Calculated properties

ReCu4In (F-43m, #216) by PET-OMat-S (machine-learned potential) -> G_Hill 45.74 GPa, aggregate Young's modulus Y (VRH) 125.0 GPa, elastic stiffness c11 196.4 GPa, elastic stiffness c12 135.9 GPa, elastic stiffness c44 60.35 GPa, VRH Poisson's ratio 0.366
strontium hexafluoroplumbate(IV) (SrPbF6) (Fm-3m, #225) by SevenNet-0 (machine-learned potential) -> G_Hill 16.35 GPa, aggregate Young's modulus Y (VRH) 42.67 GPa, elastic stiffness c11 90.22 GPa, elastic stiffness c12 9.46 GPa, elastic stiffness c44 7.99 GPa, VRH Poisson's ratio 0.304
Sr6SnSiO2 (Fm-3m) by MACE-MPA-0 (machine-learned potential) -> G_Hill 36.22 GPa, aggregate Young's modulus Y (VRH) 86.14 GPa, highest Γ-point phonon frequency of the simulation cell 299.7 cm-1, VRH Poisson's ratio 0.189, longitudinal sound velocity vl (polycrystalline) 4.637 km s⁻¹, polycrystalline transverse sound velocity 2.871 km s⁻¹
CsRbGe2F6 (Pm, #6) by DFT-PBEsol -> G_Hill 6.91 GPa, aggregate Young's modulus Y (VRH) 17.85 GPa, VRH Poisson's ratio 0.292, longitudinal sound velocity vl (polycrystalline) 2.498 km s⁻¹, polycrystalline transverse sound velocity 1.354 km s⁻¹